DFT results

- Ba6As4BiSb [P31m, trigonal]: revTPSS (remark: doubtful: it includes the strain energy of another functional's geometry) mixing enthalpy with respect to P-62m Ba3As2Bi and P-62m Ba3As2Sb 0.726 meV per atom